[DFT (r2SCAN)] Zn₂Mg₂Sr (space group I4/mmm, no. 139): density of electronic states g(E) within roughly 0.4 eV on either side of the Fermi level = 0.564 states/eV per atom